Calculated properties

We ran r²SCAN on the (110) surface of Mn2CoAl (space group F-43m) and found that its WF is 4.8 eV.